First-principles data

| crystal | case | method | result |
|---|---|---|---|
| gaseous SnHCl3 | name: trichlorohydridotin | ωB97X-D3(BJ) | Hirshfeld charge on the Sn atom 0.55 e; Hirshfeld charge on the H atom -0.04 e; Hirshfeld charge on each Cl atom -0.17 e |
| gaseous SnF2(OH) | name: difluoro(hydroxo)tin | ωB97X-D3(BJ) | Hirshfeld charge on the Sn atom 0.74 e; Hirshfeld charge on each F atom -0.28 e; Hirshfeld charge on the hydroxo ligand -0.17 e; Hirshfeld spin population on the Sn atom 0.64; Hirshfeld spin population on each F atom 0.10; Hirshfeld spin population on the hydroxo ligand 0.17 |